Simulation summary

Within DFT (PBEsol), the neutral W vacancy (V(W)) in ZnWF6 (#148) (relative to the pure elements, supercell of 32 atoms) is found to have an E_f of 0.66 eV. Neutral O in an interstitial position (O(i)) in ScGa4Al3N8 (#8) (relative to the pure elements, supercell of 32 atoms) was studied in SCAN+rVV10 (remark: doubtful: it includes the strain energy of another functional's geometry), where its E_f equals 0.08 eV.